Simulation summary

formula & symmetry & theory & remark & bulk-to-shear modulus ratio & longitudinal wave speed c_L [km/s] & transverse acoustic velocity [km/s] & average sound speed v_avg [km/s] & Debye temperature θ_D [K] & amorphous limit of the lattice thermal conductivity [W m-1 K-1] \\
\hline
TiZnBi & I4/mmm & DFT-r2SCAN & metallic, and in good metals electrons carry most of the heat & 1.70 & 3.82 & 2.19 & 2.44 & 265 & 0.61 \\
AuCu₂Mg & Pmmn & DFT-r2SCAN & metallic, and in good metals electrons carry most of the heat & 3.36 & 4.02 & 1.86 & 2.09 & 256 & 0.73 \\
As₂HfMnO₈ & I4̄m2 & r2SCAN+U & - & 2.31 & 6.58 & 3.44 & 3.85 & 505 & 1.5 \\
Br₄KOOs & C2/m & r2SCAN+rVV10 & - & 1.52 & 3.25 & 1.92 & 2.13 & 217 & 0.46 \\
C12H10ClFN2O2 & P-1 & r2SCAN+rVV10 & - & 2.68 & 3.41 & 1.70 & 1.91 & 264 & 0.82 \\
GeLaZn₂ & P4/mmm & DFT-r2SCAN & metallic, and in good metals electrons carry most of the heat & 1.58 & 4.19 & 2.46 & 2.72 & 291 & 0.65 \\
C₁₃H₁₂Cl₂N₄OPb & P1̄ & r2SCAN+rVV10 & - & 2.54 & 3.51 & 1.78 & 2.00 & 269 & 0.81 \\
Ruddlesden–Popper Cs2SnI2Cl2 & I4/mmm & r2SCAN+rVV10 & - & 2.60 & 2.57 & 1.29 & 1.45 & 125 & 0.24 \\